First-principles data

Q: What does r2SCAN give for Li3YBi2S6 [C2/m]?
A: The mean Bader basin volume (Li) is 4.0 Å³, the mean Bader basin volume (Y) is 14.4 Å³, the mean Bader basin volume (Bi) is 21.0 Å³ and the mean Bader basin volume (S) is 31.0 Å³.

Task: estimate the r2SCAN result for YAuZn2 [Cmcm].
Answer: mean Bader basin volume (Y) 15.8 Å³, mean Bader basin volume (Au) 25.8 Å³ and mean Bader basin volume (Zn) 16.8 Å³

Task: estimate the r2SCAN+rVV10 result for Li(H2S)(SH) [C2/m].
Answer: mean Bader basin volume (Li) 3.7 Å³, mean Bader basin volume (H) 6.6 Å³ and mean Bader basin volume (S) 35.3 Å³

Q: What does r2SCAN+U give for Li3Sc2VO6 [P-1]?
A: The mean Bader basin volume (Li) is 3.1 Å³, the mean Bader basin volume (Sc) is 8.1 Å³, the mean Bader basin volume (V) is 8.0 Å³ and the mean Bader basin volume (O) is 14.0 Å³.